Calculated properties

When NiAuZn intermetallic in P2_1/m is calculated with r2SCAN, the average interband contribution to Im(ε) in the 800–2500 nm range is 33. We ran r2SCAN on Zr2Si2TeS in P4mm and found that its average interband contribution to Im(ε) in the 800–2500 nm range is 25. We ran r2SCAN on Fe3Pt2 intermetallic in P4/mmm and found that its average interband contribution to Im(ε) in the 800–2500 nm range is 26. We ran r2SCAN on zirconium rhodium nitride (Zr6RhN) in P-1 and found that its average interband contribution to Im(ε) in the 800–2500 nm range is 41. We ran r2SCAN+rVV10 on InTi3Se6 in R-3 and found that its average interband contribution to Im(ε) in the 800–2500 nm range is 11. We ran r2SCAN on Pd4AuAs in C2/m and found that its average interband contribution to Im(ε) in the 800–2500 nm range is 49. When scandium iridium silicide (ScIrSi3) in I4mm is calculated with r2SCAN, the average interband contribution to Im(ε) in the 800–2500 nm range is 32. We ran r2SCAN on YTa6Sn6 in P6/mmm and found that its average interband contribution to Im(ε) in the 800–2500 nm range is 41. We ran r2SCAN on CeRh2Sn intermetallic in Amm2 and found that its average interband contribution to Im(ε) in the 800–2500 nm range is 31. When VRuRh intermetallic in P6_3/mmc is calculated with r2SCAN, the average interband contribution to Im(ε) in the 800–2500 nm range is 40. We ran r2SCAN on Ti2TaPd8 intermetallic in C2/m and found that its average interband contribution to Im(ε) in the 800–2500 nm range is 37. When iron palladium telluride (FePd6Te) in P4/mmm is calculated with r2SCAN, the average interband contribution to Im(ε) in the 800–2500 nm range is 49. When Pt12ZnSb3 in P4/mmm is calculated with r2SCAN, the average interband contribution to Im(ε) in the 800–2500 nm range is 22. We ran r2SCAN on Hf3CoPd2Zn3 in P-62m and found that its average interband contribution to Im(ε) in the 800–2500 nm range is 35. We ran r2SCAN on Hf2NiPd3 intermetallic in P4mm and found that its average interband contribution to Im(ε) in the 800–2500 nm range is 21. We ran r2SCAN on titanium vanadium boride (Ti2V3B6) in Cmmm and found that its average interband contribution to Im(ε) in the 800–2500 nm range is 39. When HfPd14Al intermetallic in P4/mmm is calculated with r2SCAN, the average interband contribution to Im(ε) in the 800–2500 nm range is 46. We ran r2SCAN on lanthanum nickel palladium silicide (La2Ni3PdSi4) in P-4m2 and found that its average interband contribution to Im(ε) in the 800–2500 nm range is 28. When CaCo2BP in I4mm is calculated with r2SCAN, the average interband contribution to Im(ε) in the 800–2500 nm range is 19. When lanthanum scandium palladium germanide (La2ScPd3Ge4) in P-4m2 is calculated with r2SCAN, the average interband contribution to Im(ε) in the 800–2500 nm range is 27. We ran r2SCAN on hafnium titanium gold nitride (HfTi2AuN) in P4/mmm and found that its average interband contribution to Im(ε) in the 800–2500 nm range is 25. When HfNiCuIn intermetallic in F-43m is calculated with r2SCAN, the average interband contribution to Im(ε) in the 800–2500 nm range is 29. We ran r2SCAN on Cu4Au in C2/m and found that its average interband contribution to Im(ε) in the 800–2500 nm range is 20. When ZrZn2 intermetallic in P6_3/mmc is calculated with r2SCAN, the average interband contribution to Im(ε) in the 800–2500 nm range is 37. When MgPd2Ag intermetallic in P4/mmm is calculated with r2SCAN, the average interband contribution to Im(ε) in the 800–2500 nm range is 12. When NiCu3 intermetallic in Cmmm is calculated with r2SCAN, the average interband contribution to Im(ε) in the 800–2500 nm range is 31. When Y2SbP in R-3m is calculated with r2SCAN+rVV10, the average interband contribution to Im(ε) in the 800–2500 nm range is 9.5. When Y4PtAsS2 in P2/m is calculated with r2SCAN, the average interband contribution to Im(ε) in the 800–2500 nm range is 18. When TaNbWMn intermetallic in P4mm is calculated with r2SCAN, the average interband contribution to Im(ε) in the 800–2500 nm range is 32. We ran r2SCAN+rVV10 on HfSiTe in P4/nmm and found that its average interband contribution to Im(ε) in the 800–2500 nm range is 10. We ran r2SCAN on MnNiIr2 in I4/mmm and found that its average interband contribution to Im(ε) in the 800–2500 nm range is 75. We ran r2SCAN on calcium palladium boride (CaPd5B2) in Immm and found that its average interband contribution to Im(ε) in the 800–2500 nm range is 30.